With HSE06@PBE, we obtain for trigonal MoWS2Te2 [P3m1, trigonal] (+0.8% uniaxial strain along [1-100]) a theoretical direct gap Eg,dir of 1.829 eV.
With PET-OMat-S (machine-learned potential), we obtain for rhombohedral Al2CoTi [R-3m, rhombohedral] an incompressibility of 114 GPa.